DFT results

| compound | symmetry | case | functional | remark | result |
|---|---|---|---|---|---|
| VN | Fm-3m | in shear on (110) along [1-10], other stresses relaxed | r²SCAN | in r2SCAN the structure is unstable, or nearly so, even before it's strained; run without spin, though a magnetic state lies lower at the highest stress | shortest interatomic distance d(V–N) at the highest stress for pairs that were neighbours before straining 1.93 Å; maximum V–N bond length at peak stress (bonds as defined in the unstrained crystal) 2.35 Å |
| NiO (100) surface, no adsorbates | - | ligand transfer O* + CCl4 → O-CCl3* + Cl*, which hands Cl to a top Ni atom (originally bonded to 5 O), surface unit cell of 1.38 nm² | RPBE//r2SCAN+rVV10 | not checked against measurements; a spin crossing wasn't calculated; its electronic state is in doubt; other bonds change too | activation energy barrier, intermediate as reference 1.57 eV; transition-state energy relative to the separated reactants 1.56 eV; reverse reaction barrier 2.52 eV; overall barrier height, max(E<sub>j</sub> − E<sub>i</sub>) for state j after state i 1.57 eV |
| Au monomer on bare RuO<sub>2</sub>(110) | - | unreacted on the surface | RPBE | the same calculation in r2SCAN+rVV10 missed its lab check; the slab's magnetism may be an artefact | E<sub>bind</sub> vs. free atom (> 0 if bound) 1.15 eV |
| bare monoclinic ZrO2(-111) | - | Cl atom (bonded to Ti) of intact adsorbed TiCl4, coverage 0.75 per nm² | HSE06 ΔSCF on r2SCAN+rVV10 geometries | not checked against measurements | Cl 2p3/2 core-electron binding energy shift (ΔCEBE) relative to Cl bound to Ti in an isolated TiCl<sub>4</sub> molecule -1.82 eV |
| hydrogen-doped rutile GeO<sub>2</sub> (P42/mnm), 2.08% O-site substitution, 1.5×10²¹ cm⁻³ | - | neutral dopants in a periodic supercell, undoped r2SCAN lattice parameters, without SOC | LAK on r2SCAN geometries | the same calculation in HSE06 missed its lab check; the mass is rough, as the band is strongly mixed | optical effective mass of the conduction electrons 0.828 mₑ; bare free-carrier plasmon energy 1.58 eV |
| reaction CH3OH* → CH3* + OH* on Rh(111) precovered with 1.9 (MeCp) per nm² | - | 1.57 nm² surface supercell | RPBE//rev-vdW-DF2 | not checked against measurements | energy of reaction with all species adsorbed separately 0.03 eV |
| zinc- and silicon-codoped wurtzite GaN, with 8.33% and 8.33% of cation sites occupied, respectively | - | (0001) thin film, +2% epitaxial strain, one Ga<sub>40</sub>Zn<sub>4</sub>Si<sub>4</sub>N<sub>48</sub> SQS supercell, lowest unconstrained path found for ferroelectric switching of 48 f.u. | r2SCAN+rVV10 | - | transition-state volume per cation 23.32 Å^3; axial ratio c/a of the saddle-point configuration 1.605; calculated bandgap (at the transition state) 1.84 eV |
| SiO<sub>2</sub>-covered Si(001) | - | O atom (bonded to 2 Si at 1.62 Å with an angle of 131°; 3.7 Å from the defect's centre; 2.9 Å into the amorphous SiO2 from the interface) at a Si dangling bond (backed by three Si, a model of the Pb1 centre) with added F (charge 0; at the interface) in a stack | PBEsol ΔSCF on HSE06 geometries | atoms' shifts narrowly missed their lab check; one small model of the interface | O 1s core-level shift relative to the same atom in the defect-free structure -0.08 eV; initial-state O 1s binding energy shift relative to the same atom in the defect-free structure -0.11 eV; final-state component of the O 1s CLS vs. the same atom in the defect-free cell 0.03 eV |
| bare 2×2-reconstructed Si(111) containing adatoms and rest atoms, following chlorine adsorption to 3.9 × 10¹⁴ cm⁻² | - | reaction HCl(g) → Cl(surface) + 1/2 H2(g), surface unit cell of 1.53 nm² | RPBE//r2SCAN+rVV10 | r2SCAN+rVV10 missed its lab check on metals | average reaction energy from zero to this coverage -1.47 eV |
| reaction AlH2(EtCp)* → AlH(EtCp)* + H* on Al/Ru-terminated RuAl(110) | - | - | optB88-vdW//rev-vdW-DF2 | this method puts whole depositions too far uphill; an adsorbate's ring lies on the surface, and has nearly left its metal | energy of reaction with all species adsorbed separately 0.08 eV |
| a-In-Ga-O (cation ratio In:Ga = 2:1) | - | O atom (bonded to 1 In and 2 Ga; to 2 In and 1 Ga without the defect; 2.70 Å from the defect) at interstitial H (charge -1; as a hydroxyl; nearest metals In at 2.6 Å, In at 2.6 Å, Ga at 2.8 Å, Ga at 2.9 Å and In at 2.9 Å) | r²SCAN | not checked against measurements; a learned potential made the glass; it may ionize in a larger cell; metals trap two of the electrons, and in HSE06 such forms are almost never as stable as charge +1; includes a lasting rearrangement of the glass; without the cell's charged background, about 0.2 eV higher per unit of positive charge; with the core hole its sign may differ | initial-state chemical shift of the O 1s binding energy from its mean in the defect-free film -0.10 eV; O 1s binding energy shift in the initial-state approximation, relative to the same atom without the defect 0.62 eV |
| cassiterite (SnO<sub>2</sub>) | - | C at the O position (C<sub>O</sub>), charge state -1, 1 unpaired electron, free-carrier scattering neglected, defect concentration 1 × 10²⁰ cm⁻³, T = 300 K, RTA | HSE06 (partly with r2SCAN force constants) + T-matrix and Boltzmann transport | the same calculation in r2SCAN missed its lab check on dopants that give free carriers; the defect's scattering is probably a little low; leaves out scattering by the defect's spin or reorientation | frequency below which phonons carry 50% of the heat 2.9 THz; phonon mean free path (MFP) at which cumulative κ reaches 50% of the total 84 nm |
| β-phase Si<sub>3</sub>N<sub>4</sub>(0001) at coverages of 6.0 NH<sub>2</sub> nm⁻² and 6.0 NH nm⁻² | - | reaction N-SiHCl2* + N → N-SiCl2* + NH (hydrogen abstraction by a radical; following N-H* + SiHCl3 → N-SiHCl2* + HCl; the grafted Si is bonded to one NH of the surface), 1.50 nm² surface cell | rev-vdW-DF2//r2SCAN+rVV10 | not checked against measurements | energy barrier relative to the adsorbed reactants 0.26 eV; transition-state energy relative to the separated reactants 0.13 eV; back-reaction barrier from the surface-bound products 0.18 eV; overall ΔE‡ including the desorption step (greatest rise from any state to any that follows it) 0.31 eV |
| regular Sn-Al bond with added 2 F near the interface of amorphous Al2O3 on SnO(001) | - | 0.7 angstroms inside the SnO from interface 1 | HSE06+D3(BJ) | one site in one model | M<sub>tot</sub> (spin) for charge state -2 0.00 Bohr magnetons |
| rutile-structured TiO<sub>2</sub> with 1 indium substituted for titanium and 1 interstitially incorporated lithium per 16 formula units | - | space group P1, fully optimized lattice, most stable atomic arrangement found | HSE06 on r2SCAN+rVV10 geometries | not checked against measurements; the rutile cell can't hold a distortion that may lower it | calculated bandgap 3.54 eV |
| bixbyite In2O3 | Ia-3 | Be on In's site, charge +1, spin 1, on the In site with 6 O at a mean 2.19 Å, about C1 symmetry, nucleus: In with 6 O at 2.14 to 2.32 Å, 2.14 Å from the atom with the most spin | HSE | a lower, rearranged state exists | local spin population from Voronoi analysis -0.009 electrons; local s-channel spin population (PAW-sphere projection) -0.005 electrons; l = 1 component of the spin population in the atom's PAW sphere -0.008 electrons; d-orbital spin population in the atom's PAW sphere -0.001 electrons |